Q: What does WC give for MgHgZn2Se4 (P-4m2) (-4.5% biaxial strain in the (001) plane) (remark: without LO-TO splitting)?
A: The highest phonon wavenumber at q = 0 (without LO–TO splitting) is 356 cm-1.

Task: estimate the MS1 result for WAl (Fd-3m).
Answer: volume per atom 15.0 Å3/atom

Q: What does PBEsol+DMFT give for InGa3TiSb5 (R3m, rhombohedral) (on the lattice of InGa3AlSb5)?
A: The largest persistent d-electron local moment in the paramagnet is 0.902 μB, the max. instantaneous d moment is 1.741 μB and the m*/m_band is 1.705.

Q: What does PET-OMat-S (machine-learned potential) give for AlB7N8 (P3m1, trigonal)?
A: The volume per atom is 6.5 Å3/atom.